{"compound": "Σ7 (0001) twist grain boundary in hcp Hf", "method": "DFT (r2SCAN)", "remark": "may include another fault beside the boundary", "shortest Hf-Hf distance [Å]": 2.89}